Crystal; Symmetry; Case; Functional; Result
IrMgBa3O6; R-3c, #167; 193Ir Mössbauer spectrum; r²SCAN; "quadrupole splitting ΔEQ of Ir -4.02 mm/s; EFG Vzz (Ir) -25.6 ×10²¹ V/m²; electric field gradient asymmetry η at the iridium nucleus 0.33"
Ga4Pd3Ir; R3, #146; 193Ir Mössbauer spectrum; r²SCAN; "quadrupole splitting ΔEQ of Ir 0.23 mm/s; EFG Vzz (Ir) 1.48 ×10²¹ V/m²; electric field gradient asymmetry η at the iridium nucleus 0.00"
Au2PtY; I4/mmm, #139; 197Au Mössbauer spectrum; r²SCAN; "quadrupole splitting ΔEQ of Au -0.07 mm/s; EFG Vzz (Au) -0.66 ×10²¹ V/m²; electric field gradient asymmetry η at the gold nucleus 0.00"
CuAg9Au2; P-1; 197Au Mössbauer spectrum; r²SCAN; quadrupole splitting ΔEQ of Au 0.24 mm/s